| crystal | symmetry | functional | calculated VBM–CBM gap [eV] |
|---|---|---|---|
| monoclinic Mg<sub>2</sub>In<sub>3</sub>Sn<sub>4</sub> | C2/m, monoclinic | DFT-r2SCAN | 0.00 |